HSE06 + SOC gives electrons in Ba3In2O16P4 (space group No. 14) a S (900 K, doping 1e+18 cm⁻³) of -550 μV K⁻¹, a S (900 K, doping 1e+19 cm⁻³) of -353 μV K⁻¹ and a S (900 K, doping 1e+20 cm⁻³) of -170 μV K⁻¹. HSE gives lithium hexafluorostannate (Li2SnF6) (space group No. 136) an ε∞ of 2.07, a refractive index of 1.44, an optical birefringence of 0.019, an optical reflectivity at photon energies below Eg of 0.032 and a high-frequency polarizability α∞ of 6.30 Å³ per formula unit. HSE predicts that HoO2Rb (space group No. 166) has an ε∞ of 3.33, a refractive index of 1.82, an optical birefringence of 0.085, an optical reflectivity at photon energies below Eg of 0.085 and a high-frequency polarizability α∞ of 7.02 Å³ per formula unit. r2SCAN+rVV10 predicts that Bi4MgS7 (space group Cm) has an energy above the convex hull of 18 meV per atom, a cohesive energy per atom of 3.44 eV/atom, a crystallographic density Dx of 6.11 g/cm3 and a formation energy with SOC of -0.537 eV/atom. r2SCAN + SOC gives holes in ordered Mg2.5Zn0.5N2 (space group No. 59) a maximum PF/τ at room temperature of 26 ×10¹⁰ W/(m K² s), a maximum PF/τ at 600 K of 47 ×10¹⁰ W/(m K² s) and a maximum PF/τ at 900 K of 59 ×10¹⁰ W/(m K² s). r2SCAN + SOC gives LaCuZnP2 (space group P3m1) (remark: The undoped crystal's own electrons and holes change the coefficient by 10 μV/K or more up to 10¹⁸ per cm³ at 300 K, up to 10¹⁹ at 600 K and up to 10²⁰ at 900 K, and the second set's often at heavier doping and lower temperature too. Those values, of which some even have their sign reversed, hang on the gap, and on giving electrons and holes the same relaxation time. r2SCAN usually makes a gap too narrow. HSE06 gives these bands a gap of 0.48 eV) a relaxation-time-normalized electrical conductivity of the undoped crystal at room temperature of 0.023 ×10¹⁸ per Ω m s, a relaxation-time-normalized electrical conductivity of the undoped crystal at 600 K of 0.72 ×10¹⁸ per Ω m s and a relaxation-time-normalized electrical conductivity of the undoped crystal at 900 K of 2.8 ×10¹⁸ per Ω m s. r2SCAN + SOC predicts that Mo3S2Se2Te2 (space group No. 156) (remark: The undoped crystal's own electrons and holes change the coefficient by 10 μV/K or more up to 10²⁰ per cm³ at 300 K, up to 10²¹ at 600 K and up to 10²¹ at 900 K, and the second set's often at heavier doping and lower temperature too. Those values hang on the overlap, and on giving electrons and holes the same relaxation time. r2SCAN can close a real gap. HSE06 gives these bands no gap) has a S (undoped, 300 K) of 23 μV K⁻¹, a S (undoped, 600 K) of 10 μV K⁻¹ and a S (undoped, 900 K) of -1 μV K⁻¹. PBEsol+U gives CoNiO6Te (space group No. 102) (remark: without LO-TO splitting) an ω_max(Γ) of 729 cm^-1.